Calculated properties

AsCa₂NZn [No. 11] by M06-2X → calculated energy band gap 3.8 eV
Na2RuF6 [P-31m], Cd substituting for Na, 1 in 6 by BEEF-vdW → N(E) within ~0.4 eV of EF 0.390 states/eV per atom, spin polarization around the Fermi energy -97.52 %, total magnetization of the cell 5 μB, largest on-site spin moment 1.332 μB
Mo₃Si₄Zr₂(010) slab [No. 14], 10.1 Å thin film by DFT (PBEsol) → work function 3.8 eV
ScAgTe2 [P-421m], (001) surface, 18.2 Å film by hybrid DFT (HSE06) → calculated energy band gap 1.3 eV
SSe₂Zn₃ [No. 9], iodine on the sulfur site (I_S), 1 out of 6 by DFT (r2SCAN) (remark: doubtful) → energy of substitution 2.8 eV
Br₈Nb₃, neutral bromine vacancy defect (Vac_Br) (site 2 of 4) in a sheet, 33-atom host supercell by rev-vdW-DF2 → N(E) within ~0.4 eV of EF 0.335 states/eV per atom
ScZr9In2 [P4/mmm], neutral Zr vacancy (site 3 of 4), 24-atom cell, from the pure elements by DFT-LDA (remark: doubtful: it includes the strain energy of another functional's geometry) → formation enthalpy 2.2 eV
CuRb₅Sb₂ [No. 166] by hybrid DFT (HSE06) → lattice constant a 6.226 Å, unit-cell edge length c 29.08 Å, theoretical density 3.748 g/cc, average nearest-neighbor distance 3.276 Å, average Sb nearest-neighbor distance 2.511 Å
GeNbSc(001) slab [No. 139], 22.2 Å thin film by HSE12 → work function 2.9 eV
In₆Sc₅Ti(001) slab [No. 71], 13.3 Å thin film by DFT (PBEsol) → net spin moment 0.2 μB per atom
NbPt₈(001) slab [No. 139], 3.9 Å thin film by DFT (PBEsol) → work function 5.6 eV
BInN₂ [No. 122] by DFT (r2SCAN) → atomic volume 10 Å³ per atom
Cl₆InTiTl₂ [No. 148], manganese on the titanium site (Mn_Ti), 1 out of 4 by DFT (r2SCAN) → total magnetization of the cell 7 μB, largest on-site spin moment 4.538 μB
MoS₂Te₂W [No. 164], neutral native tellurium interstitial (Teᵢ), 48-atom host supercell by DFT (r2SCAN) → calculated energy separation between the highest filled and lowest empty states 0.000 eV
FSeY(100) slab [No. 129], 11.5 Å thin film by hybrid DFT (HSE06) → calculated min. direct gap 2.412 eV
InGaN2 [Cc], Cd substituting for In (site 1 of 2), 1 in 12 by DFT-LDA (remark: doubtful) → total magnetization of the cell 0.446 μB, largest on-site spin moment 0.104 μB